First-principles data

- SrYLuF8 (C2/c): DFT-HSE06 E_f -4.25 eV/atom
- Co2PdGeSi2 (P4/mmm): RPA@PBEsol (remark: doubtful: it includes the strain energy of another functional's geometry) E_f -0.12 eV/atom
- Ca2LuWO6 (C2/m): DFT-PBEsol E_f -2.93 eV/atom
- La3FeSn (P4mm): PET-OMat-S (machine-learned potential) E_f -0.36 eV/atom